Formula  Space group  Case  Functional  Surface energy [J/m2]
lanthanum palladium tin germanide (LaPdSnGe)  #63  (010) slab, terminated by Sn over La  DFT-r2SCAN  1.16